First-principles data

MACE-MPA-0 (machine-learned potential) run on BaSrSn3O8 [Cm] finished: shear modulus (VRH average) = 37.28 GPa, E_Hill = 99.08 GPa, maximum phonon frequency at Γ (simulation cell) = 573.8 1/cm, energy relative to the composition-weighted average of Ba₂Sn₃O₈ and Sr₂Sn₃O₈ in their C2/m forms = 8.223 meV/atom, Poisson's ratio (Hill) = 0.329, polycrystalline longitudinal sound velocity = 5.099 km/s
PET-OMAD-S (machine-learned potential) run on monoclinic Rh₂In₉ [P2₁/c] finished: shear modulus (VRH average) = 30.03 GPa, E_Hill = 79.47 GPa, Poisson's ratio (Hill) = 0.323, polycrystalline longitudinal sound velocity = 3.631 km/s, shear sound speed (polycrystalline) = 1.855 km/s, θD^el = 222.8 K
PET-MAD-S 1.6 (machine-learned potential) run on cubic Mg₃BePo₄ [P4̄3m] finished: shear modulus (VRH average) = 14.97 GPa, E_Hill = 39.20 GPa, maximum phonon frequency at Γ (simulation cell) = 369.7 1/cm, energy relative to the composition-weighted average of BePo and MgPo in their F4̄3m forms = 34.24 meV/atom, Poisson's ratio (Hill) = 0.309, polycrystalline longitudinal sound velocity = 3.091 km/s
PET-MAD-S 1.6 (machine-learned potential) run on monoclinic CaMg₃C₆ [Pm] finished: shear modulus (VRH average) = 37.31 GPa, E_Hill = 98.19 GPa, maximum phonon frequency at Γ (simulation cell) = 1763 1/cm, energy relative to the composition-weighted average of Mg₂C₃ and Ca₂C₃ in their Pnnm forms = 16.93 meV/atom, Poisson's ratio (Hill) = 0.316, polycrystalline longitudinal sound velocity = 7.849 km/s
vdW-DF run on cubic Mg₈SiGe₃ [Pm3̄m] finished: shear modulus (VRH average) = 44.29 GPa, E_Hill = 103.2 GPa, maximum phonon frequency at Γ (simulation cell) = 346.8 1/cm, energy relative to the composition-weighted average of Mg₂Ge and Mg₂Si in their Fm3̄m forms = 0.248 meV/atom, Poisson's ratio (Hill) = 0.165, polycrystalline longitudinal sound velocity = 6.412 km/s
DFT-r2SCAN run on monoclinic BaAs₃ [C2/m] finished: shear modulus (VRH average) = 21.38 GPa, E_Hill = 54.25 GPa, Poisson's ratio (Hill) = 0.269, polycrystalline longitudinal sound velocity = 3.575 km/s, shear sound speed (polycrystalline) = 2.011 km/s, θD^el = 218.3 K
rVV10 run on Mg2SeIBr [C2/m] finished: shear modulus (VRH average) = 12.97 GPa, E_Hill = 33.67 GPa, maximum phonon frequency at Γ (simulation cell) = 308.1 1/cm, energy relative to the composition-weighted average of Mg₂SeI₂ and Mg₂SeBr₂ in their P3̄m1 forms = -0.227 meV/atom, Poisson's ratio (Hill) = 0.298
EAM (force field) run on tetragonal Fe₆Co₂PtNi [P4mm] (remark: doubtful: it relaxed to a cell whose proportions differ from the given one's by over 8%) finished: shear modulus (VRH average) = 71.18 GPa, E_Hill = 189.4 GPa, single-crystal elastic constant C11 = 231.2 GPa, single-crystal elastic constant C12 = 169.4 GPa, single-crystal elastic constant C13 = 164.1 GPa, single-crystal elastic constant C33 = 222.1 GPa
HISS run on MgScNO [P4/mmm] finished: shear modulus (VRH average) = 155.9 GPa, E_Hill = 371.1 GPa, single-crystal elastic constant C11 = 420.1 GPa, single-crystal elastic constant C12 = 62.47 GPa, single-crystal elastic constant C13 = 113.2 GPa, single-crystal elastic constant C33 = 376.6 GPa
DFT-r2SCAN run on orthorhombic Fr₃KBr₃Cl [Amm2] finished: shear modulus (VRH average) = 5.56 GPa, E_Hill = 14.55 GPa, energy relative to the composition-weighted average of Fr₃KBr₄ and Fr₃KCl₄ in their Cmmm forms = 5.860 meV/atom, Poisson's ratio (Hill) = 0.309, polycrystalline longitudinal sound velocity = 2.145 km/s, shear sound speed (polycrystalline) = 1.127 km/s
MACE-MPA-0+D3(BJ) (machine-learned potential) run on tetragonal Mg₂OS [I4̄2d] finished: shear modulus (VRH average) = 21.32 GPa, E_Hill = 58.40 GPa, single-crystal elastic constant C11 = 108.0 GPa, single-crystal elastic constant C12 = 63.90 GPa, single-crystal elastic constant C13 = 70.62 GPa, single-crystal elastic constant C33 = 71.48 GPa
PET-OMat-S (machine-learned potential) run on Hf2RuAu6 [C2/m] finished: shear modulus (VRH average) = 39.68 GPa, E_Hill = 109.3 GPa, Poisson's ratio (Hill) = 0.377, polycrystalline longitudinal sound velocity = 3.446 km/s, shear sound speed (polycrystalline) = 1.531 km/s, θD^el = 196.7 K
DFT-PBEsol run on orthorhombic Y₂Ir₄RhB₄ [Fmmm] finished: shear modulus (VRH average) = 117.2 GPa, E_Hill = 299.2 GPa, Poisson's ratio (Hill) = 0.277
MACE-MPA-0 (machine-learned potential) run on orthorhombic Pb₃Se₂S [Cmcm] finished: shear modulus (VRH average) = 19.42 GPa, E_Hill = 50.97 GPa, maximum phonon frequency at Γ (simulation cell) = 171.8 1/cm, energy relative to the composition-weighted average of PbS and PbSe in their P63/mmc forms = -1.726 meV/atom, Poisson's ratio (Hill) = 0.312, polycrystalline longitudinal sound velocity = 3.058 km/s
DFT-PBEsol run on tetragonal RaZnPF [P4/nmm] finished: shear modulus (VRH average) = 31.62 GPa, E_Hill = 80.40 GPa, single-crystal elastic constant C11 = 107.6 GPa, single-crystal elastic constant C12 = 30.14 GPa
SevenNet-0 (machine-learned potential) run on trigonal Co₆PdNi [P3m1] finished: shear modulus (VRH average) = 64.33 GPa, E_Hill = 174.3 GPa, single-crystal elastic constant C11 = 285.4 GPa, single-crystal elastic constant C12 = 179.3 GPa, single-crystal elastic constant C13 = 123.9 GPa, single-crystal elastic constant C33 = 379.4 GPa